Simulation summary

a-InGaZnO₄ (cooling rate 270 K/ps), O atom (bonded to 1 In, 1 Ga and 2 Zn; 2.73 Å from the defect) at interstitial H (charge -1; as a hydroxyl; nearest metals Zn at 2.3 Å, In at 2.5 Å, In at 2.6 Å, In at 2.7 Å and In at 2.9 Å) | r²SCAN (remark: not checked against measurements; a learned potential made the glass; metals trap two of the electrons, and in HSE06 such forms are almost never as stable as charge +1; without the cell's charged background, about 0.2 eV higher per unit of positive charge; with the core hole its sign may differ) | O 1s BE shift (initial state only) vs. mean O BE of the defect-free film 0.11 eV | ΔE_B(O 1s, initial state) with respect to the same site in the defect-free cell -0.13 eV